DFT results

compound & case & theory & remark & shortest bond from adsorbate In to surface Si [Å] & shortest bond from adsorbate C to surface Ti [Å] & shortest bond from adsorbate H to surface Ti [Å] & largest change in In-C bond length on adsorption [Å] & largest change in C-H bond length on adsorption [Å] \\
\hline
InMe3 adsorbed on bare C54-TiSi2(001) & coverage 0.64 per nm², intact & r²SCAN+rVV10 & the thin slab distorts; the surface is metastable, as it has a lower form; at best metastable, as a reacted form is lower in r2SCAN+rVV10 & 2.84 & 2.29 & 2.14 & 0.235 & 0.022 \\